crystal	system	theory	remark	ΔZPE of the barrier [eV]
Si(111), with one H on each top Si atom	etch step (*Si)SiH2(OH) → *Si(OH) + SiH2(g) (SiH2 leaving), 1.15 nm² cell	r²SCAN+rVV10	the saddle covers only part of the step	-0.05